Computed values

compound & symmetry & system & method & remark & surface energy γ [J m-2] \\
\hline
RuCo4Ni(110) surface & Amm2, No. 38 & 4.3 Å thick & hybrid DFT (HSE06) & doubtful: it includes the strain energy of another functional's geometry & 1.83 \\